LiNi2Si [Fm-3m], r2SCAN-optimized geometry
functional: LAK + Boltzmann transport with a constant mean free path
remark: not checked against measurements
transverse orbital magnetoresistance Δρ/ρ (averaged over three axes, with field times mean free path at 100 T nm): 0.74 %
transverse orbital magnetoresistance Δρ/ρ (averaged over three axes, with field times mean free path at 1000 T nm): 19 %
longitudinal orbital magnetoresistance Δρ/ρ (averaged over three axes, with field times mean free path at 100 T nm): 0.13 %
longitudinal orbital magnetoresistance Δρ/ρ (averaged over three axes, with field times mean free path at 1000 T nm): 3.6 %

NaTl [P63/mmc], r2SCAN structure
functional: PBEsol + Boltzmann transport with a constant mean free path
remark: not checked against measurements
transverse orbital magnetoresistance Δρ/ρ (averaged over three axes, with field times mean free path at 100 T nm): 2.8 %
transverse orbital magnetoresistance Δρ/ρ (averaged over three axes, with field times mean free path at 1000 T nm): 81 %
longitudinal orbital magnetoresistance Δρ/ρ (averaged over three axes, with field times mean free path at 100 T nm): 0.75 %
longitudinal orbital magnetoresistance Δρ/ρ (averaged over three axes, with field times mean free path at 1000 T nm): 9.9 %

SrRh2P2 [I4/mmm], r2SCAN structure
functional: r2SCAN + Boltzmann transport with a constant mean free path
remark: not checked against measurements
transverse orbital magnetoresistance Δρ/ρ (averaged over three axes, with field times mean free path at 100 T nm): 0.87 %
transverse orbital magnetoresistance Δρ/ρ (averaged over three axes, with field times mean free path at 1000 T nm): 32 %
longitudinal orbital magnetoresistance Δρ/ρ (averaged over three axes, with field times mean free path at 100 T nm): 0.27 %
longitudinal orbital magnetoresistance Δρ/ρ (averaged over three axes, with field times mean free path at 1000 T nm): 8.6 %

NaHg2 [P6/mmm], r2SCAN-optimized geometry
functional: r2SCAN+SOC + Boltzmann transport with a constant mean free path
remark: not checked against measurements; the lattice has imaginary phonons at 295 K in one or more functionals
transverse orbital magnetoresistance Δρ/ρ (averaged over three axes, with field times mean free path at 100 T nm): 1.1 %
transverse orbital magnetoresistance Δρ/ρ (averaged over three axes, with field times mean free path at 1000 T nm): 29 %
longitudinal orbital magnetoresistance Δρ/ρ (averaged over three axes, with field times mean free path at 100 T nm): 0.35 %
longitudinal orbital magnetoresistance Δρ/ρ (averaged over three axes, with field times mean free path at 1000 T nm): 8.5 %

CaPdIn4 [Cmcm], r2SCAN cell and atomic positions, with b > c > a
functional: r2SCAN + Boltzmann transport with a constant mean free path
remark: not checked against measurements
transverse orbital magnetoresistance Δρ/ρ (averaged over three axes, with field times mean free path at 100 T nm): 3.3 %
transverse orbital magnetoresistance Δρ/ρ (averaged over three axes, with field times mean free path at 1000 T nm): 69 %
longitudinal orbital magnetoresistance Δρ/ρ (averaged over three axes, with field times mean free path at 100 T nm): 1.3 %
longitudinal orbital magnetoresistance Δρ/ρ (averaged over three axes, with field times mean free path at 1000 T nm): 19 %

Zr2Rh [I4/mcm], r2SCAN structure
functional: PBEsol + Boltzmann transport with a constant mean free path
remark: not checked against measurements; the lattice has imaginary phonons at 295 K in one or more functionals
transverse orbital magnetoresistance Δρ/ρ (averaged over three axes, with field times mean free path at 100 T nm): 2.4 %
transverse orbital magnetoresistance Δρ/ρ (averaged over three axes, with field times mean free path at 1000 T nm): 61 %
longitudinal orbital magnetoresistance Δρ/ρ (averaged over three axes, with field times mean free path at 100 T nm): 1.2 %
longitudinal orbital magnetoresistance Δρ/ρ (averaged over three axes, with field times mean free path at 1000 T nm): 24 %

Zr5CuSb3 [P63/mcm], r2SCAN structure
functional: PBEsol + Boltzmann transport with a constant mean free path
remark: not checked against measurements
transverse orbital magnetoresistance Δρ/ρ (averaged over three axes, with field times mean free path at 100 T nm): 3.2 %
transverse orbital magnetoresistance Δρ/ρ (averaged over three axes, with field times mean free path at 1000 T nm): 61 %
longitudinal orbital magnetoresistance Δρ/ρ (averaged over three axes, with field times mean free path at 100 T nm): 1.7 %
longitudinal orbital magnetoresistance Δρ/ρ (averaged over three axes, with field times mean free path at 1000 T nm): 24 %

D8m pentamolybdenum trisilicide, r2SCAN-optimized geometry
functional: r2SCAN+SOC + Boltzmann transport with a constant mean free path
remark: not checked against measurements
transverse orbital magnetoresistance Δρ/ρ (averaged over three axes, with field times mean free path at 100 T nm): 2.0 %
transverse orbital magnetoresistance Δρ/ρ (averaged over three axes, with field times mean free path at 1000 T nm): 54 %
longitudinal orbital magnetoresistance Δρ/ρ (averaged over three axes, with field times mean free path at 100 T nm): 0.92 %
longitudinal orbital magnetoresistance Δρ/ρ (averaged over three axes, with field times mean free path at 1000 T nm): 15 %

SrRh6As4 [P-6m2], r2SCAN-optimized geometry
functional: PBEsol + Boltzmann transport with a constant mean free path
remark: not checked against measurements
transverse orbital magnetoresistance Δρ/ρ (averaged over three axes, with field times mean free path at 100 T nm): 1.3 %
transverse orbital magnetoresistance Δρ/ρ (averaged over three axes, with field times mean free path at 1000 T nm): 39 %
longitudinal orbital magnetoresistance Δρ/ρ (averaged over three axes, with field times mean free path at 100 T nm): 0.70 %
longitudinal orbital magnetoresistance Δρ/ρ (averaged over three axes, with field times mean free path at 1000 T nm): 15 %

SrAu2Sn2 [P4/nmm], r2SCAN-optimized geometry
functional: HSE06 + Boltzmann transport with a constant mean free path
remark: not checked against measurements
transverse orbital magnetoresistance Δρ/ρ (averaged over three axes, with field times mean free path at 100 T nm): 3.1 %
transverse orbital magnetoresistance Δρ/ρ (averaged over three axes, with field times mean free path at 1000 T nm): 63 %
longitudinal orbital magnetoresistance Δρ/ρ (averaged over three axes, with field times mean free path at 100 T nm): 1.4 %
longitudinal orbital magnetoresistance Δρ/ρ (averaged over three axes, with field times mean free path at 1000 T nm): 20 %

Sc2Ni2In [P4/mbm], r2SCAN-optimized geometry
functional: r2SCAN + Boltzmann transport with a constant mean free path
remark: not checked against measurements
transverse orbital magnetoresistance Δρ/ρ (averaged over three axes, with field times mean free path at 100 T nm): 2.9 %
transverse orbital magnetoresistance Δρ/ρ (averaged over three axes, with field times mean free path at 1000 T nm): 49 %
longitudinal orbital magnetoresistance Δρ/ρ (averaged over three axes, with field times mean free path at 100 T nm): 0.81 %
longitudinal orbital magnetoresistance Δρ/ρ (averaged over three axes, with field times mean free path at 1000 T nm): 9.1 %

D022 Al3Ta [I4/mmm], r2SCAN structure
functional: r2SCAN + Boltzmann transport with a constant mean free path
remark: not checked against measurements
transverse orbital magnetoresistance Δρ/ρ (averaged over three axes, with field times mean free path at 100 T nm): 2.8 %
transverse orbital magnetoresistance Δρ/ρ (averaged over three axes, with field times mean free path at 1000 T nm): 90 %
longitudinal orbital magnetoresistance Δρ/ρ (averaged over three axes, with field times mean free path at 100 T nm): 0.74 %
longitudinal orbital magnetoresistance Δρ/ρ (averaged over three axes, with field times mean free path at 1000 T nm): 8.5 %